According to HSE, tetragonal InPaO$_4$ (P4/mmm) has a net moment of 0.00 μB/atom.

According to r²SCAN, Ag2HgSiTe4 (Pc) has a net moment of 0.00 μB/atom.

According to r²SCAN, Li8Mg3CdSi4Te16 (P-4) has a net moment of 0.00 μB/atom.

According to r2SCAN+rVV10, KAcS2 (Fd-3m) has a net moment of 0.00 μB/atom.

At the r²SCAN level, cubic Na$_4$Zn$_3$V$_3$O$_{12}$Cl (P$\bar{4}$3n) shows a net moment of 0.00 μB/atom.

At the r2SCAN+U+rVV10 level, orthorhombic Cu$_2$AlO$_3$ (Pmmn) shows a net moment of 0.00 μB/atom.

At the r²SCAN level, W2MnCoB2 (Pmn21) shows a net moment of 0.00 μB/atom.

At the HSE level, tetragonal SiAs$_{12}$O$_{20}$ (I$\bar{4}$) shows a net moment of 0.00 μB/atom.

At the r2SCAN+rVV10 level, monoclinic Ag$_2$HgO$_2$ (P2$_1$/c) shows a net moment of 0.00 μB/atom.

At the r²SCAN level, cubic Sc$_3$O$_4$ (Pm$\bar{3}$m) shows a net moment of 0.00 μB/atom.

At the r2SCAN+rVV10 level, cubic ordered Mg$_{0.75}$Hg$_{0.25}$Te (P$\bar{4}$3m) shows a net moment of 0.00 μB/atom.

At the r²SCAN level, tetragonal NbB$_2$ (I4$_1$/amd) shows a net moment of 0.00 μB/atom.

At the r²SCAN level, tetragonal Ta$_2$Se (P4/mmm) shows a net moment of 0.00 μB/atom.

According to r2SCAN+U, Y2Cu2O5 (Pnma) has a net moment of 0.00 μB/atom.

According to HSE, hexagonal MgSi$_2$C$_2$ (P6$_3$/mmc) has a net moment of 0.00 μB/atom.

At the r²SCAN level, hexagonal Hf$_2$CTe (P6$_3$/mmc) shows a net moment of 0.00 μB/atom.

According to r²SCAN, hexagonal ScRuGe (P$\bar{6}$2m) has a net moment of 0.00 μB/atom.

At the r²SCAN level, monoclinic ZnAl$_2$SiN$_4$ (P2$_1$) shows a net moment of 0.00 μB/atom.

According to r²SCAN, NaTaWSi4O14 (Pc) has a net moment of 0.00 μB/atom.

At the r²SCAN level, orthorhombic Zn$_3$TiSn$_2$N$_6$ (Pmc2$_1$) shows a net moment of 0.00 μB/atom.

At the MS2 level, tetragonal YCuC (P4$_2$/mmc) shows a net moment of 0.00 μB/atom.

According to r2SCAN+rVV10, B6Sb (R-3m) has a net moment of 0.00 μB/atom.

At the r²SCAN level, hexagonal BiTa$_3$S$_6$ (P$\bar{6}$2m) shows a net moment of 0.00 μB/atom.

According to r2SCAN+rVV10, hexagonal TiTe (P6$_3$/mmc) has a net moment of 0.00 μB/atom.